## Sb-doped Si (Fd-3m, 3.9×10²⁰ cm⁻³, 0.781 at.% substitutional Sb), periodic array of neutral dopants, at the undoped r2SCAN lattice, no spin-orbit coupling
HSE06 on r2SCAN geometries results
remark: not checked against measurements
ε<sub>F</sub> − ε<sub>c</sub> for rigid undoped-host bands at matched electron concentration: 0.166 eV
Fermi-level DOS of the undoped crystal in the rigid-band approximation (RBA) at the same electron density n: 4.3e+21 per eV per cm³

## Ge-doped GaAs (F-43m, 3.4×10²⁰ cm⁻³, 1.56% of Ga sites substituted), periodic array of neutral dopants, at the undoped r2SCAN lattice, no spin-orbit coupling
TASK on r2SCAN geometries results
remark: not checked against measurements; the sampled k-points may miss some valleys
ε<sub>F</sub> − ε<sub>c</sub> for the undoped host with a jellium background at matched electron concentration: 0.538 eV

## zinc-blende SiC (3C, F-43m) with 6.25% Te substitution on the C sublattice (3.0×10²¹ dopants/cm³), periodic array of neutral dopants, at the undoped r2SCAN lattice, no spin-orbit coupling
LAK on r2SCAN geometries results
remark: not checked against measurements
ε<sub>F</sub> − ε<sub>c</sub> for rigid undoped-host bands at matched electron concentration: 1.380 eV
Fermi-level DOS of the undoped crystal in the rigid-band approximation (RBA) at the same electron density n: 8.2e+21 per eV per cm³

## Te-doped Ge (Fd-3m, 3.4×10²⁰ cm⁻³, 0.781 at.% substitutional Te), periodic array of neutral dopants, at the undoped r2SCAN lattice, no spin-orbit coupling, conduction band edge taken at L
HSE06 on r2SCAN geometries results
remark: not checked against measurements; dopant states pin the Fermi level, so the carrier count is an estimate
ε<sub>F</sub> − ε<sub>c</sub> for rigid undoped-host bands at matched electron concentration: 0.381 eV
Fermi-level DOS of the undoped crystal in the rigid-band approximation (RBA) at the same electron density n: 4.1e+21 per eV per cm³

## 3C-SiC (F-43m) with As on 6.25% of the Si sites (3.0×10²¹ cm⁻³), periodic array of neutral dopants, at the undoped r2SCAN lattice, no spin-orbit coupling
TASK on r2SCAN geometries results
remark: not checked against measurements
Fermi level position above the CBM: 0.998 eV

## zinc-blende SiC (3C, F-43m) with 3.12% Bi substitution on the Si sublattice (1.5×10²¹ dopants/cm³), periodic array of neutral dopants, at the undoped r2SCAN lattice, no spin-orbit coupling
r²SCAN results
remark: not checked against measurements
ε<sub>F</sub> − ε<sub>c</sub> for rigid undoped-host bands at matched electron concentration: 0.643 eV
Fermi-level DOS of the undoped crystal in the rigid-band approximation (RBA) at the same electron density n: 4e+21 per eV per cm³

## P63mc phase of GaN incorporating 2.7×10²¹ Ge atoms per cm³ in place of 6.25% of its Ga atoms, periodic array of neutral dopants, at the undoped r2SCAN lattice, no spin-orbit coupling
LAK on r2SCAN geometries results
remark: not checked against measurements; the Fermi level is uncertain
Fermi level position above the CBM: 1.842 eV

## Si<sub>3</sub>Ge (P-4m2) doped with 2.5×10²⁰ cm⁻³ phosphorus (2.08% of the Ge sites), ordered alloy, periodic array of neutral dopants, at the undoped r2SCAN lattice, no spin-orbit coupling
TASK on r2SCAN geometries results
remark: not checked against measurements; the sampled k-points may miss some valleys
Fermi level position above the CBM: 0.294 eV

## ZnO (P63mc) with Hf on 6.25% of the Zn sites (2.6×10²¹ cm⁻³), periodic array of neutral dopants, at the undoped r2SCAN lattice, no spin-orbit coupling
LAK on r2SCAN geometries results
remark: not checked against measurements
ε<sub>F</sub> − ε<sub>c</sub> for rigid undoped-host bands at matched electron concentration: 2.376 eV
Fermi-level DOS of the undoped crystal in the rigid-band approximation (RBA) at the same electron density n: 5e+21 per eV per cm³

## SnO<sub>2</sub> (P42/mnm) at a substitutional Ta doping level of 8.6×10²⁰/cm³ (3.12% of Sn positions), periodic array of neutral dopants, at the undoped r2SCAN lattice, no spin-orbit coupling
LAK on r2SCAN geometries results
remark: not checked against measurements
ε<sub>F</sub> − ε<sub>c</sub> for rigid undoped-host bands at matched electron concentration: 1.074 eV
Fermi-level DOS of the undoped crystal in the rigid-band approximation (RBA) at the same electron density n: 1.5e+21 per eV per cm³

## P42/mnm SnO<sub>2</sub> with [Sb_Sn] = 1.1×10²¹ cm⁻³ (4.17% of Sn sites), periodic array of neutral dopants, at the undoped r2SCAN lattice, no spin-orbit coupling
r²SCAN results
remark: not checked against measurements; the Fermi level is uncertain
Fermi level position above the CBM: 1.289 eV

## InGaZnO<sub>4</sub>:Ti (R3m, 25% substitution on the In site, [Ti] = 3.1×10²¹ cm⁻³), crystal with Ga and Zn in separate layers, periodic array of neutral dopants, at the undoped r2SCAN lattice, no spin-orbit coupling
LAK on r2SCAN geometries results
remark: not checked against measurements; dopant states pin the Fermi level, so the carrier count is an estimate
ε<sub>F</sub> − ε<sub>c</sub> for rigid undoped-host bands at matched electron concentration: 0.650 eV
Fermi-level DOS of the undoped crystal in the rigid-band approximation (RBA) at the same electron density n: 1e+21 per eV per cm³

## Si-substituted R3m InGaZnO<sub>4</sub> (In-site fraction 4%, dopant density 4.9×10²⁰ cm⁻³), crystal with Ga and Zn in separate layers, periodic array of neutral dopants, at the undoped r2SCAN lattice, no spin-orbit coupling
TASK on r2SCAN geometries results
remark: not checked against measurements
Fermi level position above the CBM: 0.711 eV

## P6₃mc phase of GaN with 2.08% of its gallium atoms replaced by tin (9.2×10²⁰ cm⁻³), periodic array of neutral dopants, at the undoped r2SCAN lattice, no spin-orbit coupling
LAK on r2SCAN geometries results
remark: not checked against measurements
Fermi level position above the CBM: 1.064 eV

## P42/mnm SnO<sub>2</sub> with [As_Sn] = 1.1×10²¹ cm⁻³ (4.17% of Sn sites), periodic array of neutral dopants, at the undoped r2SCAN lattice, no spin-orbit coupling
HSE06 on r2SCAN geometries results
remark: not checked against measurements
ε<sub>F</sub> − ε<sub>c</sub> for the undoped host with a jellium background at matched electron concentration: 1.356 eV

## P63mc phase of GaN incorporating 1.2×10²¹ Sn atoms per cm³ in place of 2.78% of its Ga atoms, periodic array of neutral dopants, at the undoped r2SCAN lattice, no spin-orbit coupling
r²SCAN results
remark: not checked against measurements
ε<sub>F</sub> − ε<sub>c</sub> for rigid undoped-host bands at matched electron concentration: 1.338 eV
Fermi-level DOS of the undoped crystal in the rigid-band approximation (RBA) at the same electron density n: 2e+21 per eV per cm³

## Zr-doped β-Ga<sub>2</sub>O<sub>3</sub> (C2/m, 2.5% of Ga sites substituted, 9.5×10²⁰ cm⁻³), periodic array of neutral dopants, site beside 6 O, at the undoped r2SCAN lattice, no spin-orbit coupling
r²SCAN results
remark: not checked against measurements
ε<sub>F</sub> − ε<sub>c</sub> for rigid undoped-host bands at matched electron concentration: 1.043 eV
Fermi-level DOS of the undoped crystal in the rigid-band approximation (RBA) at the same electron density n: 1.7e+21 per eV per cm³

## Si3Ge (P-4m2) with Sb on 2.08% of the Ge sites (2.5×10²⁰ cm⁻³), ordered alloy, periodic array of neutral dopants, at the undoped r2SCAN lattice, no spin-orbit coupling
r²SCAN results
remark: not checked against measurements
ε<sub>F</sub> − ε<sub>c</sub> for rigid undoped-host bands at matched electron concentration: 0.253 eV
Fermi-level DOS of the undoped crystal in the rigid-band approximation (RBA) at the same electron density n: 2.5e+21 per eV per cm³

## P-doped SiGe (F-43m, 7.3×10²⁰ cm⁻³, 3.12% of Si sites substituted), ordered alloy, periodic array of neutral dopants, at the undoped r2SCAN lattice, no spin-orbit coupling
r²SCAN results
remark: not checked against measurements
Fermi level position above the CBM: 0.213 eV

## P63mc phase of GaN incorporating 2.7×10²¹ O atoms per cm³ in place of 6.25% of its N atoms, periodic array of neutral dopants, at the undoped r2SCAN lattice, no spin-orbit coupling
r²SCAN results
remark: not checked against measurements
ε<sub>F</sub> − ε<sub>c</sub> for rigid undoped-host bands at matched electron concentration: 1.883 eV
Fermi-level DOS of the undoped crystal in the rigid-band approximation (RBA) at the same electron density n: 3.7e+21 per eV per cm³

## ZnO (P63mc) with Br on 2.78% of the O sites (1.2×10²¹ cm⁻³), periodic array of neutral dopants, at the undoped r2SCAN lattice, no spin-orbit coupling
r²SCAN results
remark: not checked against measurements
Fermi level position above the CBM: 1.210 eV

## InGaZnO4 (R3m) with Al on 25% of the Zn sites (3.1×10²¹ cm⁻³), crystal with Ga and Zn in separate layers, periodic array of neutral dopants, at the undoped r2SCAN lattice, no spin-orbit coupling
r²SCAN results
remark: not checked against measurements
Fermi level position above the CBM: 1.957 eV

## Sn-doped InP (F-43m, 7.3×10²⁰ cm⁻³, 3.7% of In sites substituted), periodic array of neutral dopants, at the undoped r2SCAN+rVV10 lattice, no spin-orbit coupling
HSE06 on r2SCAN geometries results
remark: not checked against measurements; the Fermi level is uncertain; the sampled k-points may miss some valleys
Fermi level position above the CBM: 1.125 eV

## ZnO (P63mc) with Sc on 6.25% of the Zn sites (2.6×10²¹ cm⁻³), periodic array of neutral dopants, at the undoped r2SCAN lattice, no spin-orbit coupling
HSE06 on r2SCAN geometries results
remark: not checked against measurements
ε<sub>F</sub> − ε<sub>c</sub> for the undoped host with a jellium background at matched electron concentration: 1.854 eV

## H-doped β-Ga<sub>2</sub>O<sub>3</sub> (C2/m, 1.67% of O sites substituted, 9.5×10²⁰ cm⁻³), periodic array of neutral dopants, site beside 3 Ga (1 of them tetrahedral), at the undoped r2SCAN lattice, site symmetry m, no spin-orbit coupling
HSE06 on r2SCAN geometries results
remark: not checked against measurements; another form is close in energy, and other methods may prefer it
ε<sub>F</sub> − ε<sub>c</sub> for the undoped host with a jellium background at matched electron concentration: 1.071 eV

## P63mc phase of ZnO incorporating 1.2×10²¹ La atoms per cm³ in place of 2.78% of its Zn atoms, periodic array of neutral dopants, at the undoped r2SCAN lattice, no spin-orbit coupling
HSE06 on r2SCAN geometries results
remark: not checked against measurements
ε<sub>F</sub> − ε<sub>c</sub> for the undoped host with a jellium background at matched electron concentration: 1.214 eV

## P63mc phase of ZnO incorporating 1.2×10²¹ Sb atoms per cm³ in place of 2.78% of its Zn atoms, periodic array of neutral dopants, at the undoped r2SCAN lattice, site symmetry 3m, no spin-orbit coupling
HSE06 on r2SCAN geometries results
remark: not checked against measurements; another form is close in energy, and other methods may prefer it
Fermi level position above the CBM: 0.844 eV

## Sn-doped InAs (F-43m, 6.6×10²⁰ cm⁻³, 3.7% of In sites substituted), periodic array of neutral dopants, at the undoped r2SCAN+rVV10 lattice, no spin-orbit coupling
r²SCAN results
remark: not checked against measurements; the band is ill-defined at some k-points; the Fermi level is uncertain; the sampled k-points may miss some valleys
Fermi level position above the CBM: 1.377 eV

## 3C-SiC (F-43m) with As on 3.7% of the C sites (1.8×10²¹ cm⁻³), periodic array of neutral dopants, at the undoped r2SCAN lattice, no spin-orbit coupling
LAK on r2SCAN geometries results
remark: not checked against measurements
ε<sub>F</sub> − ε<sub>c</sub> for the undoped host with a jellium background at matched electron concentration: 0.699 eV

## Ta-doped β-Ga<sub>2</sub>O<sub>3</sub> (C2/m, 1.67% of Ga sites substituted, 6.3×10²⁰ cm⁻³), periodic array of neutral dopants, site beside 6 O, at the undoped r2SCAN lattice, no spin-orbit coupling
TASK on r2SCAN geometries results
remark: not checked against measurements
ε<sub>F</sub> − ε<sub>c</sub> for the undoped host with a jellium background at matched electron concentration: 0.776 eV

## InGaZnO4 (R3m) with W on 11.1% of the Ga sites (1.4×10²¹ cm⁻³), crystal with Ga and Zn in separate layers, periodic array of neutral dopants, at the undoped r2SCAN lattice, site symmetry m, no spin-orbit coupling
HSE06 on r2SCAN geometries results
remark: not checked against measurements; another form is close in energy, and other methods may prefer it
ε<sub>F</sub> − ε<sub>c</sub> for the undoped host with a jellium background at matched electron concentration: 1.374 eV

## β-Ga<sub>2</sub>O<sub>3</sub>:Sn (C2/m) with [Sn] = 3.2×10²¹ cm⁻³ (8.33% of the Ga sites), periodic array of neutral dopants, site beside 6 O, at the undoped r2SCAN lattice, site symmetry m, no spin-orbit coupling
LAK on r2SCAN geometries results
remark: not checked against measurements
ε<sub>F</sub> − ε<sub>c</sub> for rigid undoped-host bands at matched electron concentration: 1.880 eV
Fermi-level DOS of the undoped crystal in the rigid-band approximation (RBA) at the same electron density n: 3.6e+21 per eV per cm³